First-principles data

oxygen vacancy near the a-SiO2/a-InGaZnO4 interface, 0.8 Å into the amorphous InGaZnO4 from interface 1, total charge 0, reaction: among the atoms of the O vacancy + H2, a step that breaks Ga-H, In-O, In-O, In-Si and O-H and forms Ga-H, In-O, In-O and Si-H | HISS (remark: one path at one site in one model; a more direct path may be much lower; not checked against measurements) | energy of the transition state relative to the neutral site alone and H2 in the gas: 1.11 eV